Relaxed structures from a DFT study of Co on W's site beside O on Se's site in free-standing monolayer 2H-WSe2

They can include metastable forms and reference structures, such as a clean host or a free molecule. Learned potentials proposed many of the starting structures, and made any amorphous part.

A slab (CoOSe71W35, charge +1, net moment 2 μB), relaxed in HSE06:
108
Lattice="19.7233 0 0 -9.8616 17.0809 0 0 0 19" pbc="T T F"
Se 0 1.99 7.707
Se 3.244 1.904 7.937
Se 16.479 1.904 7.936
Se 4.938 4.745 7.946
Se 14.786 4.745 7.946
Se -1.666 4.797 7.883
Se 1.667 4.797 7.883
Se -3.296 7.605 7.943
Se 0 7.627 7.919
Se 3.296 7.605 7.943
Se -1.644 10.451 7.948
Se 1.645 10.451 7.948
Se -6.546 13.259 7.934
Se 6.546 13.259 7.934
Se 9.862 13.278 7.931
Se -8.176 16.104 7.912
Se -4.895 16.125 7.929
Se 4.895 16.126 7.929
Se 8.177 16.104 7.912
Se 6.565 1.907 7.957
Se 9.862 1.908 7.968
Se 13.159 1.907 7.957
Se 8.219 4.745 7.97
Se 11.504 4.745 7.97
Se 6.578 7.588 7.962
Se 9.862 7.586 7.969
Se 13.146 7.588 7.962
Se -4.928 10.433 7.956
Se 4.929 10.434 7.957
Se 8.216 10.429 7.958
Se 11.508 10.429 7.958
Se -3.277 13.285 7.953
Se 0 13.293 7.955
Se 3.277 13.285 7.954
Se -1.636 16.14 7.96
Se 1.636 16.14 7.96
Co 0 0.111 9.452
W -1.517 2.899 9.506
W 1.516 2.899 9.507
W 6.572 0.008 9.615
W 9.862 0.01 9.626
W 13.151 0.008 9.615
W 4.896 2.849 9.605
W 8.208 2.847 9.629
W 11.516 2.847 9.629
W 14.828 2.849 9.606
W -3.285 5.694 9.593
W 0 5.709 9.554
W 3.285 5.694 9.593
W 6.566 5.692 9.624
W 9.862 5.692 9.634
W 13.157 5.692 9.624
W -4.93 8.538 9.62
W -1.643 8.546 9.601
W 1.643 8.546 9.601
W 4.931 8.538 9.62
W 8.216 8.539 9.628
W 11.508 8.539 9.628
W -6.571 11.384 9.617
W -3.286 11.388 9.617
W 0 11.392 9.615
W 3.286 11.388 9.617
W 6.572 11.384 9.617
W 9.862 11.39 9.611
W -8.192 14.214 9.579
W -4.926 14.239 9.607
W -1.641 14.239 9.62
W 1.642 14.239 9.62
W 4.926 14.239 9.607
W 8.192 14.215 9.579
W -6.558 17.04 9.581
W 6.558 17.04 9.582
O 0 2.1 10.513
Se 3.15 1.902 11.204
Se 16.573 1.903 11.204
Se -1.606 4.731 11.229
Se 1.606 4.731 11.229
Se 0 7.582 11.25
Se 9.862 13.315 11.246
Se -8.247 16.182 11.185
Se 8.247 16.182 11.185
Se 6.537 1.904 11.279
Se 9.862 1.904 11.291
Se 13.186 1.904 11.279
Se 4.905 4.736 11.273
Se 8.209 4.744 11.291
Se 11.514 4.744 11.291
Se 14.818 4.736 11.273
Se -3.275 7.584 11.269
Se 3.276 7.583 11.269
Se 6.568 7.588 11.289
Se 9.862 7.592 11.293
Se 13.155 7.588 11.289
Se -4.928 10.437 11.281
Se -1.641 10.435 11.275
Se 1.641 10.435 11.275
Se 4.928 10.437 11.281
Se 8.22 10.445 11.282
Se 11.504 10.445 11.282
Se -6.57 13.291 11.271
Se -3.288 13.288 11.277
Se 0 13.287 11.282
Se 3.288 13.288 11.277
Se 6.57 13.291 11.271
Se -4.928 16.136 11.272
Se -1.647 16.139 11.282
Se 1.647 16.139 11.283
Se 4.928 16.136 11.272

A slab (CoOSe71W35, charge +1, net moment 2 μB), relaxed in HSE06:
108
Lattice="19.7233 0 0 -9.8616 17.0809 0 0 0 19" pbc="T T F"
Se 0 2.039 7.687
Se 3.235 1.893 7.943
Se 16.466 1.911 7.92
Se -1.67 4.807 7.895
Se 1.668 4.814 7.888
Se -0.002 7.638 7.929
Se -6.559 13.259 7.949
Se 6.564 13.261 7.944
Se -4.924 16.114 7.938
Se 4.937 16.123 7.94
Se 6.555 1.9 7.971
Se 9.861 1.901 7.979
Se 13.162 1.902 7.969
Se 4.932 4.743 7.953
Se 8.216 4.736 7.983
Se 11.504 4.737 7.982
Se 14.786 4.749 7.955
Se -3.297 7.611 7.956
Se 3.296 7.61 7.957
Se 6.575 7.58 7.978
Se 9.861 7.575 7.986
Se 13.147 7.582 7.98
Se -4.935 10.434 7.977
Se 4.935 10.435 7.974
Se 8.215 10.411 7.98
Se 11.509 10.413 7.984
Se -1.647 10.457 7.965
Se 1.647 10.457 7.963
Se 9.865 13.235 7.959
Se -3.287 13.287 7.976
Se 0.001 13.297 7.969
Se 3.289 13.289 7.971
Se -8.27 16.105 8.003
Se -1.645 16.14 7.976
Se 1.648 16.141 7.973
Se 8.286 16.11 7.985
Co -0.012 0.178 9.499
W -1.535 2.884 9.499
W 1.495 2.905 9.503
W 6.548 0 9.628
W 9.864 0.007 9.638
W 13.175 0.002 9.624
W 16.453 0 9.581
W 4.882 2.85 9.612
W 8.205 2.837 9.64
W 11.515 2.84 9.64
W 14.836 2.85 9.611
W -3.289 5.702 9.605
W 0.002 5.721 9.562
W 3.287 5.696 9.604
W 6.561 5.681 9.637
W 9.86 5.68 9.648
W 13.156 5.683 9.638
W -4.93 8.536 9.637
W -1.644 8.55 9.616
W 4.93 8.537 9.635
W 8.214 8.522 9.647
W 11.508 8.522 9.648
W 1.641 8.551 9.615
W -6.574 11.384 9.642
W -3.291 11.388 9.635
W 0.001 11.398 9.629
W 3.292 11.391 9.632
W 6.577 11.383 9.637
W 9.859 11.36 9.641
W -4.945 14.239 9.628
W -1.643 14.241 9.635
W 1.647 14.243 9.632
W 4.951 14.238 9.621
W 8.208 14.169 9.613
W 11.517 14.153 9.62
W -6.566 17.044 9.595
O 0.008 2.093 10.51
Se 8.34 16.189 11.15
Se 3.135 1.9 11.208
Se 16.572 1.91 11.219
Se -1.606 4.724 11.226
Se 1.604 4.732 11.234
Se -8.315 16.187 11.165
Se 6.525 1.9 11.285
Se 9.861 1.897 11.303
Se 13.194 1.899 11.284
Se 4.898 4.73 11.285
Se 8.205 4.732 11.303
Se 11.514 4.733 11.305
Se 14.821 4.733 11.284
Se -3.273 7.584 11.285
Se -0.001 7.586 11.264
Se 3.273 7.584 11.281
Se 6.562 7.576 11.304
Se 9.86 7.575 11.311
Se 13.159 7.576 11.306
Se -4.928 10.433 11.302
Se -1.64 10.439 11.29
Se 1.643 10.441 11.288
Se 4.929 10.435 11.298
Se 8.211 10.421 11.306
Se 11.509 10.422 11.306
Se -6.568 13.283 11.313
Se -3.292 13.291 11.291
Se 0.003 13.293 11.296
Se 3.298 13.295 11.287
Se 6.572 13.286 11.304
Se 9.859 13.264 11.292
Se -4.954 16.133 11.295
Se -1.654 16.142 11.292
Se 1.661 16.142 11.291
Se 4.976 16.143 11.276

A slab (CoOSe71W35, net moment 3 μB), relaxed in HSE06:
108
Lattice="19.7233 0 0 -9.8616 17.0809 0 0 0 19" pbc="T T F"
Se -0.001 2.047 7.685
Se 16.474 1.907 7.938
Se -1.67 4.807 7.898
Se 1.668 4.812 7.894
Se -0.001 7.637 7.935
Se 8.227 16.111 7.944
Se 3.232 1.895 7.954
Se 6.558 1.9 7.977
Se 9.86 1.902 7.99
Se 13.16 1.902 7.976
Se 4.933 4.74 7.965
Se 8.216 4.739 7.991
Se 11.504 4.74 7.99
Se 14.786 4.744 7.965
Se -3.298 7.61 7.961
Se 3.296 7.61 7.962
Se 6.575 7.585 7.984
Se 9.861 7.581 7.992
Se 13.146 7.586 7.986
Se -4.931 10.436 7.979
Se 4.931 10.436 7.977
Se 8.214 10.421 7.983
Se 11.508 10.422 7.986
Se -1.646 10.456 7.97
Se 1.646 10.456 7.969
Se -6.562 13.264 7.968
Se -3.283 13.285 7.978
Se 0.001 13.295 7.977
Se 3.285 13.288 7.975
Se 6.566 13.266 7.964
Se 9.863 13.253 7.954
Se -8.21 16.103 7.95
Se -4.908 16.12 7.953
Se -1.64 16.137 7.983
Se 1.643 16.138 7.981
Se 4.917 16.127 7.953
Co 0.01 0.19 9.484
W -1.534 2.896 9.507
W 1.503 2.91 9.508
W 6.566 0.004 9.636
W 9.864 0.004 9.646
W 13.159 0.005 9.633
W 4.888 2.843 9.621
W 8.203 2.841 9.648
W 11.517 2.843 9.648
W 14.831 2.845 9.62
W -3.286 5.702 9.61
W 0.001 5.719 9.566
W 3.283 5.699 9.61
W 6.562 5.685 9.643
W 13.156 5.687 9.644
W -4.929 8.539 9.641
W -1.644 8.549 9.62
W 1.642 8.55 9.62
W 4.928 8.54 9.64
W -6.569 11.38 9.643
W -3.288 11.389 9.64
W 0.001 11.395 9.635
W 3.289 11.391 9.638
W 6.57 11.38 9.64
W 9.859 11.376 9.64
W -4.928 14.237 9.632
W -1.643 14.237 9.642
W 1.646 14.239 9.64
W 4.934 14.238 9.628
W 8.229 14.204 9.611
W 11.494 14.19 9.616
W -6.582 17.024 9.6
W 6.594 17.052 9.59
W 9.86 5.686 9.654
W 8.215 8.529 9.65
W 11.506 8.53 9.651
O 0.002 2.104 10.513
Se 3.129 1.9 11.208
Se 16.58 1.906 11.217
Se -1.606 4.728 11.234
Se 1.603 4.734 11.239
Se -8.266 16.178 11.209
Se 8.291 16.183 11.193
Se 6.528 1.9 11.296
Se 9.861 1.899 11.308
Se 13.191 1.9 11.295
Se 4.898 4.73 11.288
Se 8.205 4.737 11.309
Se 11.514 4.738 11.31
Se 14.821 4.733 11.287
Se -3.274 7.585 11.289
Se -0.001 7.584 11.266
Se 3.273 7.585 11.287
Se 6.563 7.582 11.307
Se 9.86 7.584 11.315
Se 13.157 7.583 11.308
Se -4.927 10.435 11.306
Se -1.641 10.437 11.294
Se 1.643 10.438 11.293
Se 4.927 10.437 11.303
Se 8.213 10.433 11.306
Se 11.506 10.434 11.306
Se -6.577 13.288 11.296
Se -3.29 13.288 11.3
Se 0.003 13.289 11.302
Se 3.296 13.292 11.297
Se 6.581 13.291 11.291
Se 9.859 13.282 11.294
Se -4.941 16.137 11.292
Se -1.649 16.138 11.301
Se 1.655 16.138 11.301
Se 4.956 16.144 11.281

A slab (CoOSe71W35, charge +2, net moment 1 μB), relaxed in rev-vdW-DF2:
108
Lattice="19.8263 0 0 -9.9132 17.1701 0 0 0 19" pbc="T T F"
Se 0 1.773 7.848
Se 0 7.648 7.85
Se -4.951 10.482 7.848
Se 4.951 10.481 7.848
Se 8.256 10.462 7.837
Se 11.57 10.462 7.838
Se -6.58 13.322 7.802
Se 6.58 13.322 7.801
Se 9.913 13.306 7.775
Se -3.297 13.357 7.841
Se 3.297 13.357 7.84
Se -8.241 16.166 7.755
Se -4.951 16.225 7.821
Se 4.951 16.225 7.821
Se 8.241 16.165 7.754
Se 3.232 1.945 7.877
Se 6.583 1.923 7.871
Se 9.913 1.921 7.878
Se 13.243 1.923 7.87
Se 16.594 1.945 7.876
Se -1.648 4.773 7.856
Se 1.648 4.773 7.856
Se 4.949 4.766 7.874
Se 8.259 4.761 7.88
Se 11.568 4.761 7.879
Se 14.877 4.766 7.874
Se -3.305 7.63 7.857
Se 3.305 7.629 7.857
Se 6.604 7.614 7.864
Se 9.913 7.612 7.867
Se 13.222 7.614 7.864
Se -1.65 10.498 7.852
Se 1.65 10.498 7.852
Se 0 13.369 7.853
Se -1.654 16.233 7.864
Se 1.653 16.233 7.863
Co 9.912 16.897 9.207
W 8.259 14.283 9.447
W 11.567 14.282 9.447
W 6.585 0.011 9.538
W 13.241 0.011 9.538
W -3.298 5.727 9.549
W 0 5.743 9.536
W 3.299 5.727 9.55
W -4.956 8.583 9.542
W -1.656 8.592 9.538
W 1.656 8.592 9.538
W 4.956 8.583 9.541
W 8.256 8.575 9.542
W 11.57 8.575 9.542
W 6.616 11.442 9.516
W 9.913 11.439 9.504
W 13.211 11.442 9.517
W -3.306 11.453 9.531
W 0 11.459 9.535
W 3.306 11.453 9.53
W -4.967 14.315 9.506
W -1.66 14.316 9.535
W 1.66 14.316 9.535
W 4.967 14.315 9.505
W -6.63 17.161 9.488
W 6.63 17.16 9.487
W 9.913 0.012 9.551
W -1.517 2.904 9.562
W 1.516 2.905 9.562
W 4.916 2.861 9.557
W 8.244 2.856 9.562
W 11.583 2.856 9.562
W 14.91 2.86 9.556
W 6.603 5.717 9.559
W 9.913 5.716 9.56
W 13.224 5.717 9.558
O 0 2.278 10.656
Se -8.403 16.3 11.006
Se 8.403 16.299 11.006
Se 3.185 1.899 11.208
Se 6.571 1.903 11.238
Se 9.913 1.909 11.241
Se 13.255 1.903 11.238
Se 16.641 1.898 11.207
Se -1.63 4.798 11.246
Se 1.63 4.798 11.246
Se 4.938 4.767 11.24
Se 8.256 4.764 11.244
Se 11.571 4.764 11.244
Se 14.889 4.767 11.239
Se -3.302 7.639 11.229
Se 3.302 7.639 11.229
Se 6.604 7.632 11.233
Se 9.913 7.633 11.232
Se 13.222 7.632 11.233
Se 0 7.65 11.222
Se -4.964 10.505 11.212
Se -1.655 10.505 11.218
Se 1.655 10.505 11.217
Se 4.964 10.505 11.212
Se 8.267 10.499 11.205
Se 11.559 10.499 11.205
Se -6.633 13.375 11.181
Se -3.323 13.365 11.207
Se 0 13.368 11.218
Se 3.323 13.365 11.207
Se 6.633 13.375 11.18
Se 9.913 13.371 11.153
Se -4.997 16.215 11.196
Se -1.667 16.222 11.221
Se 1.667 16.222 11.22
Se 4.997 16.215 11.195

A slab (CoOSe71W35, charge +1), relaxed in rev-vdW-DF2:
108
Lattice="19.8263 0 0 -9.9132 17.1701 0 0 0 19" pbc="T T F"
Se -8.236 16.161 7.747
Se 8.236 16.16 7.746
Se -4.95 10.478 7.847
Se 4.95 10.478 7.847
Se 8.253 10.459 7.835
Se 11.573 10.459 7.836
Se -6.581 13.318 7.799
Se 6.581 13.318 7.799
Se 9.913 13.299 7.776
Se -3.296 13.358 7.841
Se 3.296 13.358 7.84
Se -4.952 16.223 7.824
Se 4.952 16.223 7.824
Se -0.001 1.761 7.883
Se 3.223 1.948 7.883
Se 6.581 1.925 7.875
Se 9.913 1.918 7.878
Se 13.245 1.925 7.875
Se 16.602 1.948 7.883
Se -1.647 4.774 7.869
Se 1.647 4.773 7.869
Se 4.948 4.764 7.876
Se 8.256 4.761 7.881
Se 11.57 4.761 7.881
Se 14.879 4.764 7.877
Se -3.302 7.628 7.861
Se 0 7.646 7.853
Se 3.302 7.628 7.861
Se 6.604 7.612 7.865
Se 9.913 7.608 7.865
Se 13.222 7.612 7.865
Se -1.651 10.498 7.852
Se 1.651 10.498 7.851
Se 0 13.367 7.852
Se -1.654 16.234 7.862
Se 1.654 16.234 7.862
Co 9.912 16.853 9.201
W 8.257 14.283 9.442
W 11.569 14.283 9.443
W 6.585 0.009 9.536
W 9.913 0.009 9.549
W 13.241 0.009 9.536
W 0 5.75 9.546
W -4.956 8.581 9.542
W -1.652 8.595 9.539
W 1.652 8.595 9.539
W 4.956 8.581 9.542
W 8.259 8.573 9.539
W 11.567 8.573 9.539
W 6.613 11.441 9.514
W 9.913 11.429 9.499
W 13.214 11.441 9.514
W -3.309 11.453 9.528
W 0 11.457 9.533
W 3.308 11.453 9.527
W -4.97 14.309 9.505
W -1.657 14.318 9.532
W 1.657 14.318 9.532
W 4.969 14.308 9.504
W -6.633 17.16 9.487
W 6.634 17.16 9.487
W -1.513 2.908 9.578
W 1.511 2.908 9.579
W 4.911 2.862 9.56
W 8.248 2.856 9.561
W 11.579 2.856 9.562
W 14.915 2.861 9.561
W -3.302 5.727 9.553
W 3.302 5.727 9.552
W 6.6 5.716 9.559
W 9.913 5.713 9.56
W 13.227 5.716 9.559
O 0 2.3 10.689
Se -8.404 16.297 11.004
Se 8.404 16.295 11.004
Se 9.913 13.364 11.144
Se 3.185 1.897 11.212
Se 6.572 1.902 11.234
Se 9.913 1.906 11.24
Se 13.254 1.902 11.234
Se 16.642 1.896 11.212
Se 4.939 4.765 11.242
Se 8.255 4.764 11.242
Se 11.572 4.764 11.242
Se 14.887 4.765 11.242
Se -3.301 7.643 11.228
Se 3.301 7.643 11.228
Se 6.606 7.633 11.23
Se 9.913 7.63 11.229
Se 13.22 7.633 11.231
Se 0 7.657 11.227
Se -4.964 10.503 11.21
Se -1.656 10.509 11.215
Se 1.656 10.509 11.215
Se 4.964 10.503 11.209
Se 8.266 10.497 11.201
Se 11.561 10.497 11.201
Se -6.636 13.372 11.178
Se -3.321 13.366 11.202
Se 0 13.366 11.214
Se 3.321 13.366 11.202
Se 6.635 13.372 11.177
Se -4.999 16.211 11.191
Se -1.668 16.222 11.218
Se 1.668 16.221 11.218
Se 5 16.211 11.19
Se -1.632 4.807 11.254
Se 1.633 4.807 11.254

A slab (CoOSe71W35, net moment 1 μB), relaxed in rev-vdW-DF2:
108
Lattice="19.8263 0 0 -9.9132 17.1701 0 0 0 19" pbc="T T F"
Se -8.166 16.118 7.725
Se -6.556 13.296 7.81
Se 6.591 13.335 7.825
Se 9.914 13.312 7.801
Se -4.931 16.211 7.841
Se 4.954 16.23 7.839
Se 8.253 16.195 7.792
Se -0.028 1.702 7.933
Se 3.202 1.938 7.91
Se 6.572 1.921 7.895
Se 9.905 1.918 7.9
Se 13.231 1.928 7.898
Se 16.564 1.968 7.89
Se -1.653 4.768 7.892
Se 1.635 4.755 7.896
Se 4.937 4.759 7.897
Se 8.247 4.761 7.903
Se 11.561 4.764 7.902
Se 14.868 4.776 7.896
Se -3.3 7.626 7.881
Se 0 7.64 7.876
Se 3.297 7.624 7.886
Se 6.598 7.613 7.888
Se 9.906 7.611 7.887
Se 13.218 7.616 7.887
Se -4.94 10.47 7.865
Se -1.643 10.494 7.873
Se 1.656 10.497 7.874
Se 4.952 10.483 7.871
Se 8.251 10.467 7.86
Se 11.573 10.461 7.854
Se -3.28 13.348 7.858
Se 0.009 13.364 7.873
Se 3.304 13.362 7.868
Se -1.647 16.229 7.882
Se 1.657 16.235 7.883
Co 10.023 16.75 9.225
W 16.507 0.04 9.51
W -3.3 11.447 9.547
W 9.917 11.435 9.517
W 13.225 11.43 9.531
W 6.613 11.452 9.537
W -8.219 14.272 9.451
W -4.952 14.294 9.52
W 4.978 14.32 9.528
W 8.258 14.307 9.468
W -6.62 17.135 9.496
W 6.594 0.002 9.555
W 9.914 0.007 9.57
W 13.24 0.005 9.557
W -1.565 2.898 9.595
W 1.465 2.888 9.604
W 4.902 2.856 9.578
W 8.238 2.853 9.581
W 11.566 2.86 9.582
W 14.896 2.877 9.58
W -3.306 5.733 9.574
W -0.006 5.746 9.57
W 3.293 5.721 9.574
W 6.59 5.714 9.58
W 9.905 5.716 9.58
W 13.217 5.721 9.579
W -4.953 8.58 9.561
W -1.651 8.592 9.56
W 1.649 8.593 9.562
W 4.952 8.584 9.564
W 8.254 8.576 9.56
W 11.563 8.577 9.558
W 0.006 11.456 9.555
W 3.31 11.454 9.551
W -1.648 14.312 9.553
W 1.66 14.32 9.555
O -0.031 2.267 10.697
Se -8.354 16.246 11.033
Se 8.427 16.347 10.998
Se 3.169 1.878 11.218
Se 16.6 1.912 11.243
Se -3.301 7.642 11.25
Se 3.297 7.638 11.248
Se 6.601 7.633 11.25
Se 9.908 7.634 11.247
Se 13.216 7.637 11.249
Se -0.002 7.652 11.249
Se -4.956 10.497 11.229
Se -1.65 10.505 11.235
Se 1.659 10.507 11.237
Se 4.967 10.507 11.231
Se 8.268 10.505 11.218
Se 11.561 10.501 11.218
Se -6.615 13.355 11.195
Se -3.31 13.358 11.222
Se 0.007 13.364 11.236
Se 3.328 13.37 11.222
Se 6.646 13.388 11.201
Se 9.924 13.378 11.153
Se -4.987 16.199 11.205
Se -1.663 16.217 11.239
Se 1.669 16.223 11.24
Se 5.001 16.219 11.22
Se 6.562 1.897 11.252
Se 9.904 1.905 11.259
Se 13.24 1.906 11.252
Se -1.643 4.8 11.275
Se 1.622 4.793 11.275
Se 4.929 4.757 11.26
Se 8.246 4.763 11.261
Se 11.562 4.767 11.262
Se 14.877 4.777 11.263

A slab (CoOSe71W35, charge -1, net moment 2 μB), relaxed in rev-vdW-DF2:
108
Lattice="19.8263 0 0 -9.9132 17.1701 0 0 0 19" pbc="T T F"
Se -8.188 16.168 7.742
Se 8.187 16.168 7.741
Se 8.252 10.472 7.843
Se 11.575 10.472 7.843
Se -6.567 13.318 7.8
Se 6.566 13.318 7.8
Se 9.913 13.328 7.786
Se -4.924 16.215 7.811
Se 4.924 16.215 7.813
Se 0 1.674 7.908
Se 6.589 1.921 7.884
Se 9.913 1.917 7.889
Se 13.238 1.921 7.884
Se 3.24 1.961 7.882
Se 16.585 1.96 7.882
Se -1.641 4.75 7.881
Se 1.642 4.751 7.88
Se 4.949 4.77 7.883
Se 8.257 4.764 7.891
Se 11.57 4.764 7.891
Se 14.877 4.77 7.884
Se -3.297 7.622 7.871
Se 0 7.634 7.865
Se 3.297 7.622 7.871
Se 6.603 7.619 7.875
Se 9.913 7.616 7.875
Se 13.224 7.619 7.875
Se -4.943 10.476 7.855
Se -1.647 10.491 7.861
Se 1.647 10.491 7.861
Se 4.943 10.477 7.855
Se -3.287 13.352 7.85
Se 0 13.359 7.86
Se 3.287 13.352 7.851
Se -1.647 16.228 7.87
Se 1.647 16.228 7.87
Co 9.912 16.693 9.203
W -8.224 14.298 9.44
W 8.223 14.298 9.44
W 3.35 0.006 9.483
W 16.477 0.007 9.483
W -4.95 8.582 9.549
W -1.649 8.59 9.548
W 1.649 8.59 9.548
W 4.95 8.582 9.549
W 8.258 8.583 9.545
W 11.569 8.583 9.545
W -6.603 11.446 9.519
W -3.301 11.447 9.535
W 3.301 11.447 9.536
W 6.603 11.446 9.519
W 9.913 11.446 9.499
W 0 11.451 9.542
W -4.958 14.31 9.508
W -1.65 14.313 9.541
W 1.65 14.313 9.541
W 4.958 14.31 9.508
W -3.318 17.165 9.543
W 3.318 17.165 9.543
W 9.913 0.004 9.558
W -1.523 2.878 9.579
W 1.521 2.879 9.579
W 4.923 2.868 9.562
W 8.251 2.857 9.569
W 11.575 2.857 9.569
W 14.903 2.868 9.563
W -3.295 5.724 9.56
W 0 5.738 9.556
W 3.295 5.724 9.559
W 6.601 5.722 9.566
W 9.913 5.719 9.567
W 13.225 5.722 9.566
O 0 2.232 10.665
Se -8.382 16.314 10.984
Se 8.382 16.312 10.985
Se 9.913 13.396 11.128
Se 3.207 1.894 11.207
Se 6.578 1.899 11.236
Se 9.913 1.905 11.245
Se 13.248 1.899 11.237
Se 16.619 1.894 11.208
Se 4.94 4.767 11.244
Se 8.255 4.768 11.246
Se 11.572 4.768 11.247
Se 14.887 4.767 11.245
Se -3.298 7.636 11.234
Se 0 7.645 11.234
Se 3.298 7.635 11.234
Se 6.606 7.639 11.234
Se 9.913 7.64 11.231
Se 13.22 7.64 11.234
Se -4.96 10.503 11.215
Se -1.654 10.502 11.223
Se 1.654 10.502 11.223
Se 4.96 10.503 11.215
Se 8.267 10.514 11.2
Se 11.559 10.514 11.2
Se -6.628 13.378 11.181
Se -3.317 13.362 11.206
Se 0 13.359 11.223
Se 3.317 13.362 11.207
Se 6.628 13.378 11.182
Se -4.982 16.204 11.208
Se -1.663 16.217 11.227
Se 1.663 16.216 11.228
Se 4.983 16.204 11.208
Se -1.63 4.782 11.258
Se 1.631 4.783 11.259

A slab (CoOSe71W35, charge -2, net moment 5 μB), relaxed in rev-vdW-DF2:
108
Lattice="19.8263 0 0 -9.9132 17.1701 0 0 0 19" pbc="T T F"
Se -0.001 1.939 7.677
Se 3.28 1.922 7.908
Se 16.545 1.922 7.909
Se -1.665 4.782 7.885
Se 1.665 4.782 7.885
Se 4.96 4.772 7.94
Se 14.866 4.772 7.941
Se -3.306 7.635 7.939
Se 0 7.65 7.916
Se 3.306 7.635 7.938
Se -1.652 10.499 7.944
Se 1.652 10.499 7.944
Se -6.594 13.344 7.927
Se 6.593 13.344 7.928
Se -3.299 13.353 7.949
Se 0 13.357 7.949
Se 3.299 13.353 7.949
Se 9.913 13.358 7.942
Se -8.266 16.205 7.924
Se -4.945 16.207 7.915
Se 4.946 16.208 7.917
Se 8.266 16.205 7.925
Se 6.599 1.91 7.951
Se 9.914 1.91 7.964
Se 13.228 1.91 7.952
Se 8.261 4.768 7.966
Se 11.566 4.768 7.967
Se 6.609 7.632 7.961
Se 9.913 7.631 7.969
Se 13.217 7.631 7.961
Se -4.954 10.49 7.954
Se 4.954 10.491 7.954
Se 8.259 10.493 7.96
Se 11.567 10.493 7.96
Se -1.65 16.218 7.951
Se 1.651 16.218 7.952
Co -0.001 0.143 9.491
W -1.54 2.853 9.513
W 1.54 2.854 9.512
W 3.322 0.001 9.578
W 9.913 -0.001 9.636
W 16.505 0.001 9.58
W 4.923 2.865 9.611
W 8.251 2.857 9.64
W 11.575 2.857 9.641
W 14.903 2.865 9.613
W -3.293 5.72 9.607
W 0 5.723 9.568
W 3.293 5.719 9.606
W 6.6 5.722 9.636
W 9.913 5.721 9.647
W 13.226 5.722 9.637
W -4.947 8.581 9.634
W -1.648 8.584 9.615
W 1.648 8.584 9.614
W 4.947 8.581 9.633
W 8.257 8.587 9.643
W 11.569 8.587 9.643
W -3.3 11.445 9.63
W 0 11.447 9.627
W 3.3 11.445 9.63
W -6.598 11.453 9.632
W 6.598 11.453 9.633
W 9.913 11.455 9.632
W -8.237 14.288 9.605
W -4.957 14.312 9.618
W -1.65 14.309 9.63
W 1.65 14.309 9.63
W 4.958 14.311 9.619
W 8.236 14.287 9.606
W -3.314 17.162 9.623
W 3.314 17.162 9.624
O 0 2.009 10.513
Se 3.183 1.912 11.237
Se 16.643 1.912 11.239
Se -8.328 16.285 11.199
Se 8.328 16.284 11.2
Se 6.568 1.905 11.301
Se 9.913 1.905 11.317
Se 13.258 1.905 11.303
Se -1.611 4.716 11.252
Se 1.612 4.716 11.251
Se 4.928 4.759 11.299
Se 8.25 4.764 11.319
Se 11.576 4.764 11.32
Se 14.899 4.759 11.3
Se -3.286 7.614 11.301
Se 0 7.605 11.28
Se 3.286 7.613 11.3
Se 6.598 7.629 11.317
Se 9.913 7.634 11.323
Se 13.228 7.63 11.318
Se -4.95 10.493 11.312
Se -1.648 10.485 11.305
Se 1.648 10.485 11.304
Se 4.95 10.492 11.312
Se 8.259 10.505 11.314
Se 11.568 10.506 11.314
Se -6.606 13.37 11.311
Se -3.308 13.359 11.304
Se 0 13.353 11.31
Se 3.308 13.359 11.305
Se 6.606 13.369 11.313
Se 9.913 13.389 11.289
Se -4.984 16.226 11.297
Se -1.663 16.218 11.309
Se 1.662 16.218 11.31
Se 4.984 16.225 11.297
